{"compound": "Ba2CuZnO4", "space_group": "P4/mmm", "system": "B substituting for Zn, 1 in 4", "method": "r²SCAN", "remark": "doubtful: it includes the strain energy of another functional's geometry", "substitutional energy [eV]": -2.28}
{"compound": "rhombohedral CoCuF6", "space_group": "R-3", "method": "r²SCAN+rVV10", "remark": "doubtful: the run may have ended in a false, metastable or unconverged electronic or spin state", "DOS within ~0.4 eV of EF [states/eV per atom]": 0.396, "spin polarization near EF [%]": -74.62}
{"compound": "rhombohedral ordered AlP0.5As0.5", "space_group": "R3m", "system": "neutral antisite phosphorus on the arsenic sublattice (PAs) (site 2 of 4), 48-atom cell, from the pure elements", "method": "HSE06", "remark": "doubtful: it includes the strain energy of another functional's geometry", "formation energy [eV]": -0.20}
{"compound": "monoclinic TaNi5(100) slab", "space_group": "C2/m", "system": "7.6 Å film", "method": "HSE06", "calculated E_gap [eV]": 0.00}
{"compound": "InAl2BP4", "space_group": "Amm2", "method": "PBEsol", "volume per atom [A^3/atom]": 19.2}
{"compound": "Hf2Si", "space_group": "I4/mcm", "system": "Pt substituting for Hf, 1 in 16", "method": "OFR2", "remark": "doubtful: it includes the strain energy of another functional's geometry", "substitutional energy [eV]": 0.75}
{"compound": "PtNi2", "system": "(010) surface slab, about 11 Å thick", "method": "BLYP", "DOS within ~0.2 eV of EF [states/eV per atom]": 1.468, "spin polarization near EF [%]": -58.97, "highest spin moment of any atom [μB]": 0.735}
{"compound": "Ir2NiGe4", "system": "(001) surface slab, about 11 Å thick (on the ordered crystal's own axes), with Ru for the outermost Ir", "method": "r²SCAN", "calculated E_gap [eV]": 0.00}
{"compound": "tetragonal TiCoAl", "space_group": "I4mm", "method": "r²SCAN", "DOS within ~0.4 eV of EF [states/eV per atom]": 0.890}
{"compound": "tetragonal Hf2TiNbN4(100) slab", "space_group": "I-4m2", "system": "6.6 Å film", "method": "PBEsol", "E_surf [J/m^2]": 1.59}
{"compound": "TiVS3", "space_group": "P21/m", "method": "MACE-MPA-0 (machine-learned potential)", "lowest zone-center optical phonon frequency (negative if imaginary) [cm^-1]": 113.5}
{"compound": "monoclinic Li2PbSnS2Se2", "space_group": "P2", "method": "PBEsol", "volume per atom [A^3/atom]": 23.1}
{"compound": "Rb2CuTaS4", "space_group": "Fddd", "system": "neutral Ta-on-Cu antisite, 32-atom cell", "method": "r²SCAN", "mean radial displacement of the defect's first coordination shell (positive outward) [Å]": 0.022, "largest host-atom relaxation distance [Å]": 0.091}
{"compound": "tetragonal TiRu6Al5", "space_group": "I4/mmm", "system": "neutral ruthenium monovacancy (VRu) (next to 6 Al and 2 Ti), 24-atom cell", "method": "vdW-DF-cx", "remark": "doubtful", "DOS within ~0.4 eV of EF [states/eV per atom]": 0.647}
{"compound": "hexagonal MgCN2(11-20) slab", "space_group": "P6_3/mmc", "system": "4.9 Å film", "method": "PBEsol", "calculated lowest direct bandgap [eV]": 2.850}
{"compound": "orthorhombic CaAu2Zn5(010) slab", "space_group": "Immm", "system": "11.1 Å film", "method": "vdW-DF-C09", "DOS within ~0.2 eV of EF [states/eV per atom]": 0.391}